Simulation summary

Crystal & Symmetry & Case & Functional & Remark & Result \\
\hline
Si solute at the Σ9(114)[1-10] STGB in fcc Cu & - & area per solute atom of 1.08 nm² & RPBE & the same calculation in r2SCAN missed its lab check & segregation energy from a substitutional site in bulk Cu (negative if bound) (most stable site) -0.09 eV \\
Zn2SnO4 & P4122 & interstitial Pd & DD-RSH-CAM & - & distance from the Pd atom to its nearest neighbour, O (charge +4) 1.97 Å; distance from the Pd atom to its nearest neighbour, O (charge +3) 2.00 Å; distance from the Pd atom to its nearest neighbour, O (charge +2) 2.12 Å; distance from the Pd atom to its nearest neighbour, O (charge +1) 2.00 Å; distance from the Pd atom to its nearest neighbour, O (charge 0) 1.98 Å \\
hydroxylated (0001) surface of α-Al$_{2}$O$_{3}$ at a bridging OH coverage of 15.3 nm⁻² & - & band of the antisymmetric Al-O stretch of OH bonded to two Al (one mode per cell) at the reacting site after the step Ru(chd)(CO)3 → Ru(chd)(CO)2* + CO (chd = 1,3-cyclohexadiene), 1.4 nm² per periodic cell & DFT (PBEsol) & not checked against measurements; the product may have lower forms; less sure, as it couples to atoms that were held & infrared intensity (per cell, field normal to the surface) 5.6 km/mol \\
β-Si$_{3}$N$_{4}$(0001) terminated with 6.0 NH$_{2}$ and 6.0 NH groups per nm² & - & reaction Ga-N-H* + Ti(NMe2)4 → Ga-N-Ti(NMe2)3* + HNMe2 (next cycle's ligand exchange; following N-H* + GaMe3 → N-GaMe2* + CH4 and then N-GaMe2* + NH3 → N-GaMe(NH2)* + CH4 and then N-GaMe(NH2)* + NH3 → N-Ga(NH2)2* + CH4; the grafted Ga is bonded to one N and one NH2 of the surface), A$_{cell}$ = 1.50 nm² & r2SCAN+rVV10 & not checked against measurements & adsorption energy before reaction (negative if bound) -0.94 eV; reaction energy (from the separated reactants to the separated products) -0.36 eV; reaction energy (from the separated reactants to the separated products, at the best site found) -0.60 eV; reaction energy (from the separated reactants to the adsorbed products, before desorption) -0.67 eV; desorption energy of the gaseous product 0.31 eV \\
OH-functionalized 4H-SiC(0001) with one group per top-layer Si atom & - & band of the Si-O stretch of OH bonded to Si (the higher in wavenumber of 2 such; one mode per cell) at the reacting site before the step O-H* + HfCl4 → O-HfCl3* + HCl, 1.0 nm² per periodic cell & r2SCAN+rVV10 & an idealized termination & mean length of the stretching bonds 1.654 Å; Cartesian force constant between the bond's two atoms (along the bond) 23.5 eV/Å² \\
a-In-Zn-O (cation ratio In:Zn = 1:5) & - & O atom (bonded to 1 In and 3 Zn; 3.18 Å from the defect) at an O vacancy holding one H (charge +1; as H on metal; the missing O was bonded to 2 In and 1 Zn; nearest metals Zn at 2.0 Å, In at 2.1 Å, In at 2.5 Å, Zn at 2.8 Å and Zn at 3.2 Å) & DFT (r2SCAN) & not checked against measurements; a learned potential made the glass; without the cell's charged background, about 0.2 eV higher per unit of positive charge; with the core hole its sign may differ & initial-state O 1s binding-energy shift (relative to its element's mean in the defect-free film) -0.48 eV; initial-state O 1s binding-energy shift (relative to the same atom without the defect) 0.09 eV \\
AlN:Sn (P63mc, [Sn] = 3.0×10²¹ cm⁻³, 6.25% of Al sites) & - & periodically doped with neutral impurities, r2SCAN cell parameters from before doping, excluding SOC & HSE06 on r2SCAN geometries & not checked against measurements & computed mean energy of the minority-spin impurity band in the gap (above the valence band edge) 5.51 eV; computed bottom of the minority-spin impurity band in the gap (above the valence band edge) 4.68 eV; computed top of the minority-spin impurity band in the gap (above the valence band edge) 5.90 eV; filling of the minority-spin impurity band in the gap 0.0 %; share on Sn of the minority-spin impurity band in the gap 31 %; share on Sn's neighbors of the minority-spin impurity band in the gap 50 % \\
bare TiN(100) & - & surface N atom (bonded to 5 Ti, and to Ti of the adsorbate; 0.1 Å above the adsorbate-free surface's top heavy atom) beside intact adsorbed TiBr4, coverage 0.86 per nm² & r2SCAN ΔSCF on r2SCAN+rVV10 geometries & its lab check passed, but had no case like this & core-level N 1s binding energy (from the Fermi level, calibrated to one measured line) 397.61 eV; core-level N 1s binding-energy shift (relative to the substrate's own line) 0.39 eV; initial-state part of the N 1s shift (relative to the substrate's own line) 0.36 eV; final-state (screening) part of the N 1s shift (relative to the substrate's own line) 0.03 eV \\
zinc-blende ZnS(110), with one H2S for each top Zn, a third of them split into SH and H & - & C atom (in C2H5Zn; bonded to 2 H, C and Zn) of the adsorbed product of the step S-H* + ZnEt2 → S-ZnEt* + C2H6, coverage 0.82 per nm² & HSE06 ΔSCF on r2SCAN+rVV10 geometries & its lab check passed, but had no case like this; the surface is metastable, as it has a lower form; the product may have lower forms & core-level C 1s binding energy (from the vacuum level of the adsorbate-free surface, calibrated to one measured line) 287.44 eV \\
clean Ru(0001) & - & band of the antisymmetric Mo-F stretch of F bonded to Mo and Ru (the higher in wavenumber of 2 such; one mode per cell) at the reacting site after the step MoF6 → MoF5* + F*, 1.0 nm² per periodic cell & r2SCAN+rVV10 & not checked against measurements; the product may have lower forms & infrared intensity (per cell, field normal to the surface) 0.0 km/mol \\
single chromium adatom at an A-type step, with its square microfacet, on Ir(111) & - & - & r2SCAN+rVV10 & - & distance to the nearest Ir atom (at the step's foot) 2.53 Å; Bader charge (at the step's foot) 0.95 e; magnitude of its Hirshfeld spin moment (at the step's foot) 3.50 μB \\
tetragonal rutile stannic oxide & - & Sn-site Ga adjacent to Sn-site Ta (Ga$_{Sn}$–Ta$_{Sn}$), charge +1, spin 1/2, about Cs symmetry, nucleus: O with 1 Ga at 2.16 Å and 2 Sn at 2.19 to 2.21 Å, with the most spin & PBEsol on HSE06 geometries & - & isotropic ¹⁷O hyperfine coupling a -17.8 MHz; axial ¹⁷O hyperfine coupling b (A∥ = a + 2b) -66.1 MHz; quadrupole coupling eQVzz/h of ¹⁷O -2.90 MHz; net spin on the atom (in its Voronoi cell) 0.464 electrons \\